IrCuAgO4 (Imma) | r2SCAN+U | V/N 12.3 Å³ per atom
InCo4Y4 (C2/m) | r2SCAN meta-GGA | formation energy -0.18 eV per atom
BiAuTe2 (R-3m) | r2SCAN+rVV10 shifted to the HSE06 gap | RI at 589 nm (polarization ⊥ c) 5.01 | index of refraction along c at a wavelength of 589 nm 4.85
Fe5V4Ti (P4/mmm) | r2SCAN meta-GGA | Drude plasma energy ħΩ_p 4.47 eV | RMS Fermi velocity 3.59 ×10⁵ m/s | product of resistivity and mean free path 9.56 ×10⁻¹⁶ Ω m² | minimum unscreened plasma frequency 4.25 eV | ωp,max 4.58 eV | figure of merit ρλ along the optimal transport axis 8.90 ×10⁻¹⁶ Ω m²
Nb2Au3 (I4/mmm) | r2SCAN meta-GGA | interband ε2 at 3 eV 11 | interband ε2 at 5 eV 8.8
LuAlO3 (Cmcm) | r2SCAN meta-GGA | effective hole mass along the crystallographic c axis 0.90 m₀ | mh* (∥ b) 1.5 m₀ | effective mass of holes in the a direction 1.6 m₀
Mg3MnH7 (P63/mmc) | r2SCAN meta-GGA | EFG Vzz (Mn) 2.11 ×10²¹ V/m² | ηQ(Mn) 0.00 | magnitude of the Mn quadrupole coupling constant 16.8 MHz | highest pure quadrupole resonance frequency of manganese 5.05 MHz
RuTbB2 (Pnma) | r2SCAN meta-GGA | B–B nearest-neighbor distance 1.76 angstrom | Ru–B nearest-neighbor distance 2.23 angstrom | Tb–B nearest-neighbor distance 2.64 angstrom
Pa3B2C4 (Immm) | r2SCAN meta-GGA | EFG Vzz (B) 1.31 ×10²¹ V/m² | ηQ(B) 0.23 | magnitude of the B quadrupole coupling constant 1.29 MHz | highest pure quadrupole resonance frequency of boron 0.648 MHz | EFG Vzz (C) -1.03 ×10²¹ V/m² | ηQ(C) 0.43
InTiPd2 (Fm-3m) | r2SCAN meta-GGA | electronic density of states at the Fermi level N(EF) 0.84 per eV per atom
Ga8Rh3Tb3 (Immm) | r2SCAN meta-GGA | mean Bader charge on terbium atoms 1.56 e | mean Bader charge on rhodium atoms -0.95 e | mean Bader charge on gallium atoms -0.23 e
Tl2P2S6 (Immm) | HSE06 hybrid DFT | calculated electronic band gap 2.73 eV
Cu2Ir2La3Ge4 (Immm) | r2SCAN meta-GGA | wavelength of the dip in R(λ) 410 nm | reflectance at the local minimum of the reflection spectrum 38 %
ZnAuV (Cmcm) | r2SCAN meta-GGA | V/N 15.1 Å³ per atom
AgSe4 (P2_1/c) | r2SCAN+rVV10 | V/N 24.7 Å³ per atom
OsTbB2 (Pnma) | r2SCAN meta-GGA | mean Bader charge on terbium atoms 1.56 e | mean Bader charge on osmium atoms -0.51 e | mean Bader charge on boron atoms -0.52 e